The reaction Hf-O + H2 → Hf-H + H-O of one molecule with one Hf-O bond in HfO2 (amorphous) (at one 2.17 Å bond picked as typical, with the attacked Hf bonded to 7 O, and the leaving O to 4 Hf at angles of 101°, 106° and 130° to the bond, with the molecule beside it, before it reacts) was studied in r²SCAN+rVV10 (remark: a learned potential made the glass), where its net atomic charge on the attacked Hf (Bader) equals 2.67 e, its Bader charge q(O) of the leaving atom equals -1.31 e, its q_Bader(attacking H of the molecule) equals 0.07 e and its QTAIM charge of the transferred H atom equals -0.08 e.
The reaction Hf-O + HF → Hf-F + H-O of one molecule with one Hf-O bond in amorphous HfAl2O5 (at one 2.23 Å bond picked as typical, with the attacked Hf bonded to 5 O, and the leaving O to 1 Al and 2 Hf at angles of 100° and 140° to the bond, before the molecule comes) was studied in r²SCAN+rVV10 (remark: a learned potential made the glass), where its net atomic charge on the attacked Hf (Bader) equals 2.63 e and its Bader charge q(O) of the leaving atom equals -1.48 e.
The reaction Hf-N + HF → Hf-F + H-N of one molecule with one Hf-N bond in Hf2Si2O5N2 (amorphous) (at one 2.22 Å bond picked as typical, with the attacked Hf bonded to 3 O and 4 N, and the leaving N to 4 Hf at angles of 94°, 112° and 113° to the bond, before the molecule comes) was studied in r²SCAN+rVV10 (remark: a learned potential made the glass), where its net atomic charge on the attacked Hf (Bader) equals 2.52 e and its Bader charge q(N) of the leaving atom equals -1.71 e.